adsorbate-free α-Al2O3(1-102), ordered monolayer of the amine C12H27N (R-NH2 → RNH2*, R = dodecyl), 2.74 molecules/nm², 2 per cell / optB88-vdW on rev-vdW-DF2 geometries (remark: not checked against measurements) / grafting energy per molecule from the vapour onto the ungrafted surface (favourable when negative): -3.12 eV
GeO2 with an amorphous structure, one NH3 molecule, at one cell's bottleneck, in a ring of 7 Ge and 7 O atoms, centred 1.79 Å from the nearest atom of the undisturbed glass, closest contact H to O 1.69 Å / transition-state theory on r2SCAN+rVV10 (remark: not checked against measurements; a learned potential made the glass; may hold only below about 10^-8 Pa; a lower path may be missing; uncertain by an order of magnitude or more; a real film may be far more permeable) / log_10 of the 25 °C dilute-gas permeability through that cell, expressed in mol s⁻¹ m⁻¹ Pa⁻¹: -20.9
W (space group #223), B bound to a monovacancy, most stable of the nonequivalent W vacancy sites, B neighboring 8 W / r²SCAN / smallest ħω of the three localized B modes in a rigid host lattice: 31 meV / second-lowest of the three local vibrational mode energies of B (host atoms fixed): 47 meV / highest vibrational mode energy ħω of B (host atoms fixed): 58 meV
α-cristobalite SiO2(101) surface with 4.9 single silanol groups per nm², band of the bend of SH bonded to Mo (one mode per cell) at the reacting site after the step O-MoCl4* + H2S → O-MoCl3(SH)* + HCl (earlier: MoCl5 binds at O-H and loses Cl as HCl), lateral cell size 1.6 nm² / r2SCAN+rVV10 (remark: not checked against measurements; the product may have lower forms) / IR band intensity per simulation cell (electric field along the surface normal): 1.1 km/mol
S-modified Mo(100) (10.1 S nm⁻² added to the bare surface), recoil ejection of Mo from the surface, single MD trajectory, 11.1 eV outward normal recoil of Mo (9 Mo-Mo, 4 Mo-S surface bonds, depth 1.56 Å below the top atom), cell area 0.79 nm², 0 K / r2SCAN molecular dynamics / restoring force F acting on the recoiling Mo atom at 12.8 fs: 5.22 eV/Å / restoring force F acting on the recoiling Mo atom at 23.74 fs: 4.05 eV/Å / restoring force F acting on the recoiling Mo atom at 38.67 fs: 1.42 eV/Å / restoring force F acting on the recoiling Mo atom at 52.04 fs: 1.71 eV/Å / restoring force F acting on the recoiling Mo atom at 69.43 fs: 1.84 eV/Å / restoring force F acting on the recoiling Mo atom at 88.99 fs: 1.67 eV/Å
initially bare monoclinic ZrO2(-111), then modified (O replaced by 2 F: 6.8 per nm²), recoil ejection of ZrF from the surface, kick along the outward normal to the group ZrF as a whole with ligands that it shared with its neighbours, which has 4 Zr-O, 3 Zr-F and 1 F-Zr bonds to the surface and whose Zr lies 2.95 Å below the highest atom, 1.33 nm² cell at 0 K, one trajectory after a recoil of 14.21 eV, the departing fragment being the kicked atoms with any ligands that hung on them, less any that have broken away / r2SCAN molecular dynamics (remark: may be off, as the trajectory didn't conserve energy well) / sum of the atomic-sphere magnetic moments of the departing fragment at 10.39 fs: 0.00 μ_B / sum of the atomic-sphere magnetic moments of the departing fragment at 22.52 fs: 0.00 μ_B / sum of the atomic-sphere magnetic moments of the departing fragment at 36.25 fs: 0.00 μ_B / sum of the atomic-sphere magnetic moments of the departing fragment at 50.49 fs: 0.00 μ_B / sum of the atomic-sphere magnetic moments of the departing fragment at 67.66 fs: 0.00 μ_B / sum of the atomic-sphere magnetic moments of the departing fragment at 86.18 fs: 0.00 μ_B
a bilayer of PtSSe (S-Pt-Se from the bottom) on PtSSe (Se-Pt-S from the bottom) sliding from AcB CaB to AcB AbC stacking, sites lettered from the bottom, anions in capitals / rev-vdW-DF2 (remark: not checked against measurements; sensitive to the choice of valence shells) / interlayer binding energy per unit area: 22.19 meV Å⁻² / sliding activation barrier E_a: 29.23 meV per unit cell / areal sliding energy barrier: 2.565 meV Å⁻² / maximum interlayer shear stress: 620 MPa
cubic In2O3, Al_In-Ga_In associate, S = 1/2 center of charge +1 and roughly C1 symmetry, on one In site coordinated by 6 O at 2.18 Å on average and another by 6 O at 2.19 Å on average / PBEsol on HSE06 geometries / total net spin on aluminum atoms: -0.01 electrons / total net spin on gallium atoms: 0.00 electrons / total net spin on indium atoms: -0.01 electrons / total net spin on oxygen atoms: 1.02 electrons
HfZrO4 (space group #7), W_Hf-Y_Hf associate, polar orthorhombic phase, Hf and Zr in alternate (001) planes, charge +1, atom: O with 1 W at 1.82 Å, 1 Zr at 2.36 Å and 1 Y at 2.40 Å, 1.8 Å from the defect / HSE06 ΔSCF on r2SCAN geometries (remark: such values missed their lab check) / oxygen 1s core-electron binding energy minus its value at the same site in the defect-free lattice: 1.22 eV / O 1s BE shift referenced to the mean over O sites in the pristine host: 0.98 eV
initially bare monoclinic HfO2(-111), after adsorbing 5.3 HBr per nm², removal of one surface atom as H2O(g), 1.31 nm² cell / r2SCAN+rVV10 (remark: not checked against measurements; a rebuilt layer, which a real surface needn't reach; an upper bound) / removal energy of the most easily removed site found, with surface species providing any ligands: 1.32 eV
the aqueous cleavage of the Si-O bond of Si(OSiH3)2(O⁻)-OSiH3 (a cluster model of SiO2 in an alkali) by HF, 3 further explicit waters, etchant at 1 mol/L, associative path / ωB97M-V/SMD//B3LYP-D4 (remark: this method missed its lab check; the change with temperature is unreliable) / maximum Gibbs energy rise from the reactants or any minimum to a later transition state at 80 °C: 51.1 kJ/mol / log10 of the pseudo-first-order Eyring rate constant per bond in s⁻¹ at 80 °C and 1 mol/L etchant: 5.3
amorphous indium zinc oxide with an atomic In:Zn ratio of 1:2, Zn atom (bonded to 5 O; 3.94 Å from the defect) at an O vacancy holding two H (charge 0; as two H on metals; the missing O was bonded to 1 In and 3 Zn; nearest metals Zn at 1.9 Å, Zn at 2.0 Å, In at 2.1 Å, Zn at 2.7 Å and Zn at 2.9 Å) / r²SCAN (remark: such values missed their lab check; a learned potential made the glass; the sign means little, as η is near 1) / QCC C_Q for Zn-67: 8.0 MHz / quadrupole asymmetry parameter η: 0.90
water attack on Si(OH)3-OH with Si–O bond rupture under aqueous conditions, in neat water with 2 additional explicit waters, associative route / r2SCAN-D4/SMD//B3LYP-D4 (remark: this method missed its lab check) / maximum Gibbs energy rise from the reactants or any minimum to a later transition state at 25 °C: 82.4 kJ/mol / log10(k_Eyring/s⁻¹) per bond at 25 °C in pure water: -1.6
interstitial N at the metastable form of the coincidence interface of IrAl(110) with O-terminated α-quartz SiO2(0001), one solute atom per 1.27 nm², matched at 10:6 surface cells, rotated by 0°, SiO2 strained by 1.4% and -0.6% / GGA-PBEsol (remark: the same calculation in r2SCAN missed its lab check; an idealized interface, with no sites tried inside the SiO2; the partner has distorted; the clean interface may be only metastable; the conductor would break within itself first; the fracture surfaces are metastable; the bare oxygen-rich face may have a lower form) / solute-induced change in the work of separation per solute atom in the Rice-Wang model, solute on the IrAl side after fracture (negative = embrittling): -0.35 eV
HCOOH adsorbed on Ru(0001) precovered with 2.0 CH2CHCHCH2 per nm², 1.02 nm² cell / r2SCAN+rVV10//rev-vdW-DF2 (remark: the same calculation in rev-vdW-DF2 missed its lab check on clean surfaces) / surface binding energy of the adsorbate, E_b (negative if bound): -0.98 eV / adsorption energy relative to that on the clean surface (positive = destabilized): 0.04 eV
amorphous InGaZnO4 surface with 6.9 OH groups per nm², band of the Ga-O stretch of OH bonded to Ga (mixed with the bend of OH bonded to two Zn; the lower in wavenumber of 2 such; 2 modes per cell) at the reacting site before the step O-H* + MoO2Cl2 → O-MoO2Cl* + HCl, lateral cell size 1.2 nm² / r2SCAN+rVV10 (remark: one small patch, and a learned potential made the glass) / avg. bond length (stretching bonds): 1.824 Å / k_∥ (Cartesian, interatomic, along the bond): 16.5 eV/Å² / contribution of the assigned motion to the band: 49 %